crystal; case; method; remark; result
amorphous HfO2 with 6.7 OH per nm²; "reaction [C2H5O]* + Hf(MeCp)2Me(OMe) → Me* + [C2H5O]Hf(MeCp)2(OMe) (Hf(MeCp)2Me(OMe) = methoxo(methyl)bis(methylcyclopentadienyl)hafnium) at a full inhibitor layer of ethanol (bound by EtOH + OH* → C2H5O* + H2O; 5.9 per nm²), 1.19 nm² cell"; optB88-vdW//r2SCAN+rVV10; "not checked against measurements; one patch of a glass that a learned potential made"; "final-state energy with products adsorbed, relative to reactants at infinite separation -0.21 eV; ΔE_rxn (separated reactants → separated products) 0.64 eV"
bare W(110); "reaction [C4H9S]* + Ru(EtCp)2 → EtCp* + [C4H9S]Ru(EtCp) (Ru(EtCp)2 = bis(ethylcyclopentadienyl)ruthenium) at a full inhibitor layer of butanethiol (bound by BuSH → C4H9S* + ½ H2; 6.1 per nm²), 1.48 nm² cell, gas at 10 Pa"; transition-state theory on optB88-vdW//r2SCAN+rVV10; "not checked against measurements; an inhibitor lifts off the surface, over an unknown barrier; from a constrained structure, not a true saddle; its electronic state is in doubt; the final products' energy is unknown; with estimated vibrations"; "log10(net TOF / s⁻¹) at 150 °C, without competing reactions -89.3; log10(net TOF / s⁻¹) at 250 °C, without competing reactions -72.6; log10(net TOF / s⁻¹) at 350 °C, without competing reactions -61.2"
hydroxylated m-ZrO2(-111) with 4.5 bridging OH/nm²; "reaction C2H5O* + H2O → EtOH + OH* at a full inhibitor layer of ethanol (bound by EtOH + OH* → C2H5O* + H2O; 4.5 per nm²), 1.33 nm² cell"; rev-vdW-DF2//r2SCAN+rVV10; "r2SCAN+rVV10 missed its lab check on layers' densities and losses; a lower path may exist"; "E_TS − E_IS, with the adsorbed state as initial state (IS) 0.83 eV; E_TS − E(separated reactants) -0.27 eV"
bare TiN(100); "reaction Mo(cht)(CO)3 → Mo(cht)(CO)2* + CO* (Mo(cht)(CO)3 = tricarbonyl(cycloheptatriene)molybdenum) at a full inhibitor layer of 3-hexyne (bound by hexyne → C6H9* + ½ H2; 2.8 per nm²), 1.78 nm² cell, gas at 10 Pa"; transition-state theory on r2SCAN+rVV10; "not checked against measurements; from a constrained structure, not a true saddle; the product can fall back, so it assumes a further step that takes 1 s; with estimated vibrations"; "log10(net TOF / s⁻¹) at 150 °C, without competing reactions -25.2; log10(net TOF / s⁻¹) at 250 °C, without competing reactions -23.3; log10(net TOF / s⁻¹) at 350 °C, without competing reactions -22.0"
clean molybdenum (110) surface; "reaction Al(iBu)3 → Al(iBu)2* + iBu* (Al(iBu)3 = triisobutylaluminium) at a full inhibitor layer of aniline (bound by aniline → C6H6N* + ½ H2; 2.6 per nm²), less one molecule per cell,, 1.54 nm² cell"; optB88-vdW//r2SCAN+rVV10; not checked against measurements; "E_TS − E(separated reactants) -1.30 eV; E_TS − E_IS, with the adsorbed state as initial state (IS) 0.56 eV; change in transition-state energy on inhibition, inhibited minus uninhibited, most favourable site on each surface 1.24 eV; final-state energy with products adsorbed, relative to reactants at infinite separation -1.67 eV"
OH-terminated amorphous SiO2 (4.1 OH nm⁻²); "reaction O-H* + Ru(EtCp)2 → O-Ru(EtCp)* + EtCpH (Ru(EtCp)2 = bis(ethylcyclopentadienyl)ruthenium) at a full inhibitor layer of bis(dimethylamino)dimethylsilane (bound by SiMe2(NMe2)2 + H* → SiC4H12N* + C2H7N; 2.1 per nm²), less one molecule per cell,, 1.45 nm² cell, gas at 10 Pa"; transition-state theory on r2SCAN+rVV10; "not checked against measurements; one patch of a glass that a learned potential made; the reference layer relaxed to a lower form; the slab has a lower form; with estimated vibrations"; base-10 logarithm of the Arrhenius A factor for release of the gaseous product from the surface, in s⁻¹, at 250 °C 20.5
bare C54-TiSi2(001); "reaction MoCl5 → MoCl4* + Cl* at a full inhibitor layer of ethanol (bound by EtOH → C2H5O* + H*; 5.1 per nm²), less one molecule per cell,, 1.57 nm² cell"; rev-vdW-DF2//r2SCAN+rVV10; "not checked against measurements; the inhibitors move aside, over an unknown barrier; the slab has a lower form; the top may be a constrained point on the way into the layer"; "E_TS − E(separated reactants) -0.75 eV; change in transition-state energy on inhibition, inhibited minus uninhibited, most favourable site on each surface 6.05 eV"
OH-terminated amorphous Al2O3 (7.2 OH nm⁻²); "reaction C11H19O2* + H2 → Hthd + H* at a full inhibitor layer of 2,2,6,6-tetramethyl-3,5-heptanedione (enol) (bound by Hthd + OH* → C11H19O2* + H2O; 1.8 per nm²), 1.11 nm² cell, gas at 10 Pa"; transition-state theory on optB88-vdW//r2SCAN+rVV10; "r2SCAN+rVV10 missed its lab check on layers' densities and losses; one patch of a glass that a learned potential made; the slab has a lower form"; log10 of the rate coefficient for desorption of the gaseous product in s⁻¹ at 250 °C 10.4
clean ruthenium (0001) surface; "tricarbonyl(trimethylenemethane)ruthenium adsorbed on a full inhibitor layer of 1,3-diisopropylimidazol-2-ylidene (bound by IiPr → C9H15N2* + ½ H2; 1.9 per nm²), 1.57 nm² cell"; r2SCAN+rVV10; -; "minimum C(molecule)–H(inhibitor) distance 2.78 Å; precursor Ru height relative to the top of the undisturbed layer (highest heavy atom) 2.6 Å; net Bader charge of the adsorbed molecule -0.03 e"
bare Cu(111); "tricarbonyl(trimethylenemethane)ruthenium adsorbed on a full inhibitor layer of butyltrihydroxysilane (bound by Si(nBu)(OH)3 → SiC4H11O3* + ½ H2; 5.4 per nm²), 1.48 nm² cell"; r2SCAN+rVV10; the reference layer relaxed to a lower form; "minimum C(molecule)–H(inhibitor) distance 2.66 Å; precursor Ru height relative to the top of the undisturbed layer (highest heavy atom) 2.8 Å; net Bader charge of the adsorbed molecule -0.01 e"
pristine Si–Co–Si trilayer-terminated CoSi2(111); reaction aniline → NHPh* + H* (by N-H scission), 1.10 nm² cell, gas at 10 Pa; transition-state theory on rev-vdW-DF2//r2SCAN+rVV10; "this method missed its lab check on sticking probabilities; with estimated vibrations"; "Arrhenius activation energy of the reaction from the adsorbed state at 250 °C 0.72 eV; log10 of the surface reaction rate constant relative to the adsorbed state, k in s⁻¹, T = 250 °C 6.3; common logarithm of the rate coefficient for the reverse process (per second) at 250 °C 2.1; log10 of the fraction of impinging molecules that react at 250 °C -2.8"
Ge(100)-(2×1), with one H on each dimer atom; reaction Ru(tmm)(CO)3 → Ru(tmm)(CO)2* + CO (Ru(tmm)(CO)3 = tricarbonyl(trimethylenemethane)ruthenium), 1.28 nm² cell, gas at 10 Pa; transition-state theory on r2SCAN+rVV10; "this method missed its lab check on sticking probabilities; with estimated vibrations"; "log10(net TOF / s⁻¹) at 150 °C, without competing reactions -14.3; log10(net TOF / s⁻¹) at 250 °C, without competing reactions -11.4; log10(net TOF / s⁻¹) at 350 °C, without competing reactions -9.4; log10(net TOF / s⁻¹) at 450 °C, without competing reactions -8.0"
AlN(0001), with NH2 on three in four of the top Al atoms and NH3 on the rest, carrying the product of N-H* + RuCp2 → N-Ru(C5H5)* + CpH; H2 adsorbed, 1.00 nm² cell; HSE06-D3(BJ)//r2SCAN+rVV10; "not checked against measurements; the polar slab has an unscreened field; the reference surface relaxed to a lower form"; adsorption energy for molecular (undissociated) adsorption, negative if favorable -0.09 eV
amorphous Ta2O5 with 4.7 OH per nm², carrying the product of O-H* + Ru(dmpd)2 → O-Ru(dmpd)* + Hdmpd; reaction Ru(dmpd)* + H2 → RuH(dmpd)* + H* (with that H on an atom that held the fragment), 1.27 nm² cell; rev-vdW-DF2//r2SCAN+rVV10; "not checked against measurements; a lower path may exist; an unconfirmed saddle; one patch of a glass that a learned potential made; the adsorbed and transition states count from slightly different forms of the surface; the precursor's own reaction is doubtful; the slab has a lower form"; E_TS − E_IS, with the adsorbed state as initial state (IS) 1.10 eV
amorphous Si2N2O with 1.7 NH2, 3.4 OH and 3.4 NH per nm²; bis(cyclopentadienyl)ruthenium adsorbed, 1.18 nm² cell; transition-state theory on r2SCAN+rVV10; "not checked against measurements; one patch of a glass that a learned potential made; the slab has a lower form"; "E_a(molecular desorption, 250 °C) in the Arrhenius rate law 0.69 eV; log10 of the attempt frequency for molecular desorption in s⁻¹ at 250 °C 16.5; log10 of the rate coefficient for molecular desorption in s⁻¹ at 150 °C 8.2; log10 of the rate coefficient for molecular desorption in s⁻¹ at 250 °C 9.8; log10 of the rate coefficient for molecular desorption in s⁻¹ at 350 °C 10.9; log10 of the rate coefficient for molecular desorption in s⁻¹ at 450 °C 11.6"
amorphous WO3 with 4.1 OH per nm² (a model of tungsten's native oxide); "H2 adsorbed on a full inhibitor layer of ethanol (bound by EtOH + OH* → C2H5O* + H2O; 3.4 per nm²), 1.46 nm² cell, gas at 10 Pa"; transition-state theory on optB88-vdW//r2SCAN+rVV10; "r2SCAN+rVV10 missed its lab check on layers' densities and losses; one patch of a glass that a learned potential made"; log₁₀ of the equilibrium fractional surface coverage of the undissociated molecule at 250 °C, reactions excluded -7.0
clean platinum (111) surface; "reaction C4H10O3P* + H2O → BuPO3H2 + OH* at a full inhibitor layer of butylphosphonic acid (bound by BuPO3H2 → PC4H10O3* + ½ H2; 4.8 per nm²), 1.67 nm² cell"; RPBE//r2SCAN+rVV10; "r2SCAN+rVV10 missed its lab check on layers' densities and losses; a higher saddle may lie on the way"; "E_TS − E_IS, with the adsorbed state as initial state (IS) 1.66 eV; E_TS − E(separated reactants) 2.01 eV"
Si0.5Ge0.5(100) whose mixed Si-Ge dimers bear OH on Si and H on Ge, on alternating sides of the row; reaction Ru(tmm)(CO)3 → Ru(tmm)(CO)2* + CO (Ru(tmm)(CO)3 = tricarbonyl(trimethylenemethane)ruthenium), 1.22 nm² cell; r2SCAN+rVV10; one random arrangement of the alloy; newly formed Ru-O bond length in the product 2.25 Å
clean Ru(0001) vs. amorphous SiO2 with 4.1 OH/nm²; initial uptake of bis(N,N'-diisopropylacetamidinato)cobalt with no inhibitor, precursor at 10 Pa; transition-state theory on rev-vdW-DF2//r2SCAN+rVV10 (no better than guessing on published processes); "this method missed its lab check on sticking probabilities; first steps on ideal surfaces, not a film's selectivity; one patch of a glass that a learned potential made; the slab has a lower form; this approach missed its lab check on selectivity; uptake on Ru(0001) may be too high; uptake on SiO2 is rough"; "log10[uptake rate on Ru(0001) / uptake rate on SiO2] at 150 °C 3.9; log10[uptake rate on Ru(0001) / uptake rate on SiO2] at 250 °C 5.4; log10[uptake rate on Ru(0001) / uptake rate on SiO2] at 350 °C 6.4"
hydroxylated hexagonal La2O3(0001) (10.0 OH/nm²); reaction O-H* + Ru(dmbd)(CO)3 → O-Ru(CO)3(dmbd·H)* (Ru(dmbd)(CO)3 = tricarbonyl(2,3-dimethylbutadiene)ruthenium), 1.20 nm² cell; optB88-vdW//r2SCAN+rVV10; "r2SCAN+rVV10 missed its lab check on barriers; a lower path may exist; other bonds change too; the slab has a lower form; the surface has many forms, and lower ones may exist"; "E_TS − E_IS, with the adsorbed state as initial state (IS) 1.69 eV; E_TS − E(separated reactants) 0.79 eV"
Si(110) covered by a monolayer of hydrogen (one atom bound to each uppermost Si); reaction GeCl4 → GeCl3* + Cl* (opening one of the surface's Si-Si bonds), 1.25 nm² cell, gas at 10 Pa; transition-state theory on r2SCAN+rVV10; "this method missed its lab check on sticking probabilities; a lower path may exist; a structure isn't fully relaxed; with estimated vibrations"; "log10 of the attempt frequency for reaction from the adsorbed state in s⁻¹ at 250 °C 12.1; log10 of the surface reaction rate constant relative to the adsorbed state, k in s⁻¹, T = 250 °C -17.0"
a-Si3N4 with an areal density of 4.3 per nm² for NH2 and 4.3 per nm² for NH; "reaction [C2H5S2]* + Ru(tmm)(CO)3 → [C2H5S2]Ru(tmm)(CO)2* + CO (Ru(tmm)(CO)3 = tricarbonyl(trimethylenemethane)ruthenium) at a full inhibitor layer of 1,2-ethanedithiol (bound by ethanedithiol + NH2* → C2H5S2* + NH3; 3.4 per nm²), 1.16 nm² cell, gas at 10 Pa"; transition-state theory on optB88-vdW//r2SCAN+rVV10; "not checked against measurements; an unconfirmed saddle; its edge-sharing tetrahedra may be unusually reactive; one patch of a glass that a learned potential made; the reference layer relaxed to a lower form; the slab has a lower form; with estimated vibrations"; "common logarithm of the rate coefficient for the reverse process (per second) at 250 °C 3.7; log10 of the fraction of impinging molecules that react at 250 °C -13.6"
clean rhodium (111) surface; reaction RuO4 → RuO3* + O*, 0.99 nm² cell; RPBE//r2SCAN+rVV10; "r2SCAN+rVV10 missed its lab check on barriers; a bond of the adsorbed molecule is much longer than in the gas; a higher saddle may lie on the way; a lower path may exist; its electronic state is in doubt; r2SCAN+rVV10's magnetism here may be an artefact"; E_TS − E_IS, with the adsorbed state as initial state (IS) 0.02 eV
disordered RuO2 layer on Ru(0001), with 3.8 OH per nm² (a model of ruthenium's native oxide), carrying the product of O-H* + RuO4 → O-RuO3(OH)*; H2 adsorbed, 1.57 nm² cell; r2SCAN+rVV10; "not checked against measurements; one patch of a glass that a learned potential made; the reference surface relaxed to a lower form"; adsorption energy for molecular (undissociated) adsorption, negative if favorable -0.14 eV